[r2SCAN+rVV10] single In adatom supported on a MoTe2 monolayer sheet: distance to the nearest Te atom (at its lowest site) = 3.12 Å, height above the clean surface's outermost atom (at its lowest site) = 2.33 Å, Bader charge (at its lowest site) = 0.54 e, magnitude of its Hirshfeld spin moment (at its lowest site) = 0.03 μB